Calculated properties

KGeAs in R3m by r2SCAN → volume 27 A^3/atom
Zn3S2Te in R3m by mBJ → calculated band gap 1.7 eV
InZn2Sr in F-43m by HSE06 → volume 24 A^3/atom
Ba2Sr2Zn in P4/mmm by rSCAN (remark: doubtful: it includes the strain energy of another functional's geometry) → formation energy from the elements 0.0 eV/atom